Calculated properties

Au monomer at an A step (square microfacet) on Ni(111) by transition-state theory on r2SCAN+rVV10 with RPBE's prefactor (remark: this method missed its lab check on barriers) -> per-path rate constant for adatom hopping on the terrace at 25 °C 2.3e+10 s⁻¹
single Ir adatom at a B-type step on Ir(111) with Sn in every other edge site by transition-state theory on RPBE with r2SCAN+rVV10's prefactor (remark: the same calculation in r2SCAN+rVV10 missed its lab check on barriers; the adatom is metastable, as it's lower once it enters or rearranges the surface; the added element's arrangement is assumed) -> per-path rate constant for adatom hopping on the terrace at 25 °C 1.5e+07 s⁻¹, per-path rate constant for adatom hopping on the terrace at 100 °C 1.6e+08 s⁻¹, per-path rate constant for adatom hopping on the terrace at 250 °C 2.5e+09 s⁻¹, per-path rate constant for adatom hopping on the terrace at 400 °C 1.1e+10 s⁻¹
Ir monomer at an A step (square microfacet) on Cu(111) by transition-state theory on RPBE with r2SCAN+rVV10's prefactor (remark: the same calculation in r2SCAN+rVV10 missed its lab check on barriers; the adatom is metastable, as it's lower once it enters or rearranges the surface; only a scale, as the barrier is under 3 kT) -> per-path rate constant for adatom hopping on the terrace at 400 °C 1.7e+11 s⁻¹
a single Mo adatom at a close-packed step, with Ge in every second site of its edge, of Mo(110) by transition-state theory on RPBE with r2SCAN+rVV10's prefactor (remark: the same calculation in r2SCAN+rVV10 missed its lab check on barriers; the adatom is metastable, as it's lower once it enters or rearranges the surface; the added element's arrangement is assumed) -> per-path rate constant for adatom hopping on the terrace at 25 °C 480 s⁻¹, per-path rate constant for adatom hopping on the terrace at 100 °C 41000 s⁻¹, per-path rate constant for adatom hopping on the terrace at 250 °C 6.6e+06 s⁻¹, per-path rate constant for adatom hopping on the terrace at 400 °C 1.1e+08 s⁻¹